crystal; space group; method; formation enthalpy [eV/atom]
monoclinic Cl1 Gd1 Mo1 O4; C2/m; r2SCAN+U; -2.63